At the r2SCAN level, an N vacancy in the near-interface region of Si$_3$N$_4$ on polar-face Al$_{0.25}$Ga$_{0.75}$N (depth 5.3 Å in a-Si$_3$N$_4$ from interface 2 with the N face (000$\bar{1}$) of Al$_{0.25}$Ga$_{0.75}$N, site with 3 Si neighbours) (remark: one site in one model; one charge is only metastable; includes a wider rearrangement of the stack; the same calculation in HSE06 missed its lab check) shows a transition level above valence band of Al0.25Ga0.75N (+1/-1) of 3.07 eV.